{"compound": "glassy Y2Si2O7", "system": "reaction Si-O + NH3 → Si-NH2 + H-O of one molecule with one Si-O bond, at one 1.61 Å bond picked for a low transition state, with the attacked Si bonded to 4 O, and the leaving O to 1 Si and 2 Y at angles of 120° and 130° to the bond, with the molecule beside it, before it reacts", "method": "r²SCAN+rVV10", "remark": "a learned potential made the glass; other bonds change too", "distance from the attacked Si to the leaving O [Å]": 1.61, "distance from the attacked Si to the molecule's N [Å]": 3.01, "distance from the molecule's N to the transferred H [Å]": 1.02, "distance from the leaving O to the transferred H [Å]": 1.99}
{"compound": "reaction Ta(NH2)Cp(CO)2* → TaCp(CO)2* + NH2* on N-terminated ε-TaN(10-11)", "method": "harmonic transition-state theory on RPBE//rev-vdW-DF2", "remark": "further bonds break past the saddle", "log10 of the forward rate constant in s⁻¹ (200 °C)": 8.7, "log10 of the forward rate constant in s⁻¹ (300 °C)": 9.5, "log10 of the forward rate constant in s⁻¹ (400 °C)": 10.0}
{"compound": "bare anatase TiO2(101)", "system": "ordered monolayer of the carboxylic acid C12H25NO2 (R-COOH → RCOO* + H*, R = 11-aminoundecyl, H* on a surface anion), 5.17 molecules per nm², 2 per cell", "method": "optB88-vdW on rev-vdW-DF2 geometries", "remark": "this kind of calculation missed its lab check; such changes were mostly too negative", "change in work function on coating (the step in the vacuum level, with no band bending) [eV]": -0.43}
{"compound": "metathesis reaction SiH3F + BH3 → SiH4 + BH2F in the gas phase", "method": "r²SCAN-D4//ωB97X-D3(BJ)", "remark": "not checked against measurements", "activation enthalpy at 298 K (from separated reactants, singlet path) [kJ/mol]": 33.7}
{"compound": "Al4Sb3As", "space_group": "P-43m", "system": "H_i, chemically ordered alloy", "method": "r²SCAN+rVV10", "distance from the H atom to its nearest neighbour, As (charge +1) [Å]": 1.54, "distance from the H atom to its nearest neighbour, Al (charge -1) [Å]": 1.80}
{"compound": "Ni_i in amorphous GeO2", "system": "charge q = +2, average of all cells", "method": "DD-PBE0 on r²SCAN geometries", "remark": "not checked against measurements; a learned potential made the glass", "barrier to migrate 10 Å from its lowest site [eV]": 1.72}
{"compound": "Ruddlesden-Popper Ba4Ti3O10", "system": "stress-free, space group Fmm2", "method": "DFT-PBEsol", "remark": "not checked against measurements", "lowest zone-center optical phonon (34-atom cell, no LO-TO splitting) [cm-1]": 63, "highest zone-center optical phonon (34-atom cell, no LO-TO splitting) [cm-1]": 755}
{"compound": "monoclinic ZrO2", "space_group": "P2_1/c", "system": "Pd_Zr, charge +1, spin 1/2, about C1 symmetry, nucleus: Zr with 7 O at 2.03 to 2.39 Å, 2.39 Å from the atom with the most spin", "method": "DD-PBE0 on HSE06 geometries", "remark": "hardly checked against measurements for such a metal; a lower, rearranged state exists; the isotropic part is numerically unsure by about 3 MHz; the isotropic part lacks core polarization", "isotropic ⁹¹Zr hyperfine coupling a [MHz]": 6.75}